DFT results

Calculations on InSnBi in F-43m with LDA (remark: without LO-TO splitting) yield a highest zone-center phonon frequency of 96 cm⁻¹. Calculations on B3P2N in P3m1 with HISS (remark: without LO-TO splitting) yield a highest zone-center phonon frequency of 1178 cm⁻¹. Calculations on Nb5Mo in Cmmm with r2SCAN (remark: without LO-TO splitting) yield a highest zone-center phonon frequency of 234 cm⁻¹. Calculations on TiGaSi in Cmcm with CHGNet 0.3.0 (machine-learned potential) (remark: without LO-TO splitting) yield a highest zone-center phonon frequency of 352 cm⁻¹. With r2SCAN, we obtain for Sn2HfGeN4 in Cm (+2% uniaxial strain along [010]) (remark: without LO-TO splitting) a highest zone-center phonon frequency of 769 cm⁻¹. With vdW-DF3-opt1, we obtain for LiIBr2 in P63/mmc (remark: without LO-TO splitting) a highest zone-center phonon frequency of 265 cm⁻¹. With HSE06, we obtain for Mg3ZnCd in Imm2 (remark: without LO-TO splitting) a highest zone-center phonon frequency of 274 cm⁻¹. Calculations on Pd10ZnCd in C2/m with r2SCAN (remark: without LO-TO splitting) yield a highest zone-center phonon frequency of 218 cm⁻¹. Calculations on Ta7Ir in I4/mmm with PBEsol (remark: without LO-TO splitting) yield a highest zone-center phonon frequency of 193 cm⁻¹. With PBEsol, we obtain for lutetium(III) selenide in C2/c (remark: without LO-TO splitting) a highest zone-center phonon frequency of 199 cm⁻¹. With MACE-MPA-0 (machine-learned potential), we obtain for Mg2WPt3 in P4/mmm (remark: without LO-TO splitting) a highest zone-center phonon frequency of 280 cm⁻¹. With MACE-MPA-0 (machine-learned potential), we obtain for CrNi2Ag in P4/mmm (at 10 GPa) (remark: without LO-TO splitting) a highest zone-center phonon frequency of 285 cm⁻¹. Calculations on Mg2Cd3S4Se in Imm2 (on the lattice of Mg2Zn3S4Se) with PBEsol (remark: without LO-TO splitting) yield a highest zone-center phonon frequency of 441 cm⁻¹. Calculations on half-Heusler TiRhSb in F-43m with r2SCAN (remark: without LO-TO splitting) yield a highest zone-center phonon frequency of 231 cm⁻¹. With r2SCAN, we obtain for Ga3Al4N7 in R3m (remark: without LO-TO splitting) a highest zone-center phonon frequency of 857 cm⁻¹. With PET-OMat-S+D3(BJ) (machine-learned potential), we obtain for OsAsSb in Pmn21 (remark: without LO-TO splitting) a highest zone-center phonon frequency of 295 cm⁻¹. Calculations on Cu2InAlOSe3 in P1 with PBEsol (remark: without LO-TO splitting) yield a highest zone-center phonon frequency of 642 cm⁻¹. Calculations on K2GaInO4 in P2/m with PBEsol (remark: without LO-TO splitting) yield a highest zone-center phonon frequency of 521 cm⁻¹. Calculations on Pt2CoAl3 in P4/mmm (+1.5% uniaxial strain along [110]) with PBEsol (remark: without LO-TO splitting) yield a highest zone-center phonon frequency of 347 cm⁻¹. With PBEsol, we obtain for NaICl2 in P63/mmc (remark: without LO-TO splitting) a highest zone-center phonon frequency of 291 cm⁻¹. With HSE06, we obtain for Ni5Al in Cmmm (remark: doubtful; without LO-TO splitting) a highest zone-center phonon frequency of 315 cm⁻¹. Calculations on K2CdCl2Br2 in I4/mmm (on the lattice of Rb2CdCl2Br2) with r2SCAN (remark: without LO-TO splitting) yield a highest zone-center phonon frequency of 241 cm⁻¹. Calculations on HgZn3S2Se2 in Pm (+3% uniaxial strain along [100], other dimensions held) with PBEsol (remark: without LO-TO splitting) yield a highest zone-center phonon frequency of 305 cm⁻¹. Calculations on KCdSb in P63/mmc with PBEsol (remark: without LO-TO splitting) yield a highest zone-center phonon frequency of 170 cm⁻¹. Calculations on YSi2 in P6/mmm (+1.6% uniaxial strain along [0001]) with r2SCAN (remark: without LO-TO splitting) yield a highest zone-center phonon frequency of 411 cm⁻¹. With PBEsol, we obtain for CoMn8 in I4/mmm (remark: not the ground state; doubtful; without LO-TO splitting) a highest zone-center phonon frequency of 276 cm⁻¹. Calculations on LaCuNiP2 in I-4m2 with HSE06 (remark: doubtful: it relaxed to a cell whose proportions differ from the given one's by over 8%; without LO-TO splitting) yield a highest zone-center phonon frequency of 353 cm⁻¹. Calculations on NaInH4 in Cmcm with GAM (remark: doubtful: it relaxed to a cell whose proportions differ from the given one's by over 8%; without LO-TO splitting) yield a highest zone-center phonon frequency of 1654 cm⁻¹. Calculations on LaEuPo2 in P4/mmm (+0.75% shear strain between [001] and [100]) with PBEsol (remark: without LO-TO splitting) yield a highest zone-center phonon frequency of 132 cm⁻¹. Calculations on Al5AsSb4 in Imm2 (at 0.5 GPa) with r2SCAN (remark: without LO-TO splitting) yield a highest zone-center phonon frequency of 345 cm⁻¹. Calculations on MgCdH2O2F2 in Pm with PBEsol (remark: without LO-TO splitting) yield a highest zone-center phonon frequency of 3392 cm⁻¹. Calculations on CdGaSbTe in R3m with PET-OMAD-S (machine-learned potential) (remark: without LO-TO splitting) yield a highest zone-center phonon frequency of 204 cm⁻¹.